Calculated properties

Ta–Hg pair (neutral atoms, isolated), head-on approach along the lowest potential curve found, at the stated c.m. energy by scalar-relativistic MP2 (remark: not checked against measurements; lacks spin-orbit coupling, which matters here) => minimum approach distance at an energy of 1 eV 2.305 angstrom, minimum approach distance at an energy of 30 eV 1.547 angstrom, minimum approach distance at an energy of 100 eV 1.257 angstrom
Lu–Pb pair (neutral atoms, isolated), head-on approach along the lowest potential curve found, at the stated c.m. energy by scalar-relativistic PBE0 (remark: not checked against measurements; lacks spin-orbit coupling, which matters here) => minimum approach distance at an energy of 1 eV 2.200 angstrom, minimum approach distance at an energy of 3 eV 2.078 angstrom, minimum approach distance at an energy of 10 eV 1.847 angstrom, minimum approach distance at an energy of 30 eV 1.582 angstrom, minimum approach distance at an energy of 100 eV 1.281 angstrom